Computed values

compound	case	method	remark	calculated energy gap (counting any defect levels) [eV]
polar orthorhombic (Pca21) ZrO2 with In on 6.25% of the cation sites and Ta on 6.25% of the cation sites	stress-free, one quasi-random Zr28In2Ta2O64 cell	HSE	not checked against measurements	5.3
P21/c monoclinic ZrO$_{2}$ with 3.12% Al and 3.12% Gd cation-site substitution and 1.56% compensating O-site vacancies	stress-free, one quasi-random Zr30AlGdO63 cell	r²SCAN	not checked against measurements; 4f levels left out	4.2